Simulation summary

3C-silicon carbide, interstitial hydrogen atom (H_i), in the q = -1 charge state
functional: HSE06 (partly with r2SCAN force constants) + T-matrix
remark: not checked against measurements; the defect's scattering is probably a little low; a weak resonance can come from the cell's size
ν_res for phonon scattering: 7.2 THz